{"compound": "tetragonal V5Mn4P4", "space_group": "I4/m, no. 87", "method": "r2SCAN meta-GGA", "formation energy from the elements [eV per atom]": -0.67}
{"compound": "tetragonal Ca8AuSb5", "space_group": "I-4, no. 82", "system": "121Sb Mössbauer effect", "method": "r²SCAN+rVV10", "average Mössbauer isomer shift (IS) referenced to InSb [mm/s]": 1.42}
{"compound": "monoclinic PrMn7O12", "method": "r²SCAN+U", "orbital-resolved DOS at EF for Pr 5d (eV⁻¹ per Pr atom)": 0.014, "orbital-resolved DOS at EF for Mn 3d (eV⁻¹ per Mn atom)": 0.20, "orbital-resolved DOS at EF for O 2p (eV⁻¹ per O atom)": 0.096}
{"compound": "trigonal CoRh5", "space_group": "P-3m1, no. 164", "method": "r2SCAN meta-GGA", "formation energy from the elements [eV per atom]": 0.03}
{"compound": "cubic InVF6", "space_group": "Fm-3m, no. 225", "method": "r²SCAN+U", "atomic volume [Å³/atom]": 16.1}
{"compound": "Y5MgRh4", "space_group": "P4/mmm", "method": "r2SCAN meta-GGA", "absorptive part of the interband relative permittivity at 0.5 eV": 76, "absorptive part of the interband relative permittivity at 0.75 eV": 45, "absorptive part of the interband relative permittivity at 1 eV": 29, "absorptive part of the interband relative permittivity at 1.25 eV": 19, "absorptive part of the interband relative permittivity at 1.5 eV": 14, "absorptive part of the interband relative permittivity at 2 eV": 8.8}
{"compound": "monoclinic La6As3Te2Se", "space_group": "C2/m, no. 12", "method": "r²SCAN+rVV10", "absorptive part of the interband relative permittivity at 3 eV": 5.0, "absorptive part of the interband relative permittivity at 5 eV": 8.6}
{"compound": "hexagonal Y3CuGa3Sn2", "space_group": "P-62m, no. 189", "method": "r2SCAN meta-GGA", "(ρλ)_max (worst transport axis) [×10⁻¹⁶ Ω m²]": 22.2}
{"compound": "orthorhombic TaPtS5", "space_group": "Cmcm, no. 63", "method": "r²SCAN+rVV10", "remark": "metallic, and in good metals electrons carry most of the heat", "ratio of bulk to shear moduli (K/G)": 2.22, "speed of longitudinal sound waves [km s⁻¹]": 3.49, "sound velocity vT (shear mode) [km s⁻¹]": 1.85, "Debye-averaged speed of sound [km s⁻¹]": 2.07, "θD [K]": 228, "κph,min [W m-1 K-1]": 0.55}
{"compound": "monoclinic C4H2Cl2N4O2", "space_group": "C2/c, no. 15", "method": "r²SCAN+rVV10", "distance to the convex hull [meV per atom]": 369, "atomization energy per atom [eV per atom]": 4.63, "density [g/cm³]": 1.95}
{"compound": "monoclinic Sr5Si4", "space_group": "C2/m, no. 12", "method": "r2SCAN meta-GGA", "C44 [GPa]": 40.1, "C55 [GPa]": 29.0, "C66 [GPa]": 34.7, "C15 [GPa]": -7.5, "C25 [GPa]": 4.4, "C35 [GPa]": -19.8}
{"compound": "monoclinic C8H5NO5", "space_group": "P2_1/c, no. 14", "method": "r²SCAN+rVV10", "average electron effective mass [mₑ]": 22.00}